Computed values

ordered In0.2Al0.8P0.8Sb0.2 (Imm2) by HSE06 → computed band gap E_g 0.79 eV